Ag3Ir2 in #166
functional: DFT-PBEsol
ΔEf: 0.29 eV per atom

Li6Br2ICl3 in P1
functional: G0W0+BSE
n(589 nm) with excitonic effects: 1.782

NiAlP in #187, on the lattice of MgNiP
functional: SevenNet-0 (machine-learned potential)
lowest ω_opt(Γ) (< 0 if imaginary): -120.4 cm-1

AlCu3 in #194
functional: LAK
remark: doubtful: it includes the strain energy of another functional's geometry
ΔEf: -0.16 eV per atom
observed: AlCu3 (phase not stated): formation enthalpy = -16.8 kcal/mol (298 K)

TaPt in Cmcm, +3% biaxial strain in the (010) plane
functional: DFT (LDA)
average DOS within approximately ±0.2 eV of the Fermi level: 0.831 states/eV per atom
mean magnitude of the group velocity on the Fermi surface: 3.268 10⁵ m/s
strain energy: 33.88 meV atom⁻¹
average in-plane normal stress (+ tensile, − compressive): 10.86 GPa

InPbI2Br in Cm
functional: B1WC
computed E_gap: 2.30 eV

Ga2CuAuO4 in #187, at 4 GPa
functional: r2SCANh
computed E_gap: 1.47 eV

ZrSc2Al in #123
functional: DFT-HSE06
remark: doubtful: it includes the strain energy of another functional's geometry
ΔEf: -0.27 eV per atom

AlGa3PSb3 in #8, +1% biaxial strain in the (010) plane
functional: DFT-PBEsol
lowest ω_opt(Γ) (< 0 if imaginary): 46.61 cm-1

Bi2In2Se5 in #164
functional: SCAN+rVV10
volume per atom: 27.2 Å^3/atom

AlGa5P2Sb4 in #156
functional: DFT-HSE06
lowest ω_opt(Γ) (< 0 if imaginary): 33.74 cm-1

HfTe in #186
functional: SCAN
ΔEf: -0.17 eV per atom

GaAl3Cu4Ge4 in #107
functional: PET-OMat-S (machine-learned potential)
lowest ω_opt(Γ) (< 0 if imaginary): 27.88 cm-1

CaAl2ZrO6 in R3
functional: DFT-r2SCAN
lowest ω_opt(Γ) (< 0 if imaginary): 175.0 cm-1
mean clamped-ion dielectric constant: 3.855
orientationally averaged refractive index in the long-wavelength limit: 1.963
birefringence Δn (ne − no): -0.065

Ru4Sr2Ge2AsP in #38, -2% biaxial strain in the (100) plane
functional: MACE-MPA-0 (machine-learned potential)
strain energy: 8.352 meV atom⁻¹
average in-plane normal stress (+ tensile, − compressive): -3.580 GPa

Hg2MgSeTe2 in Cm
functional: DFT-PBEsol
volume per atom: 32.0 Å^3/atom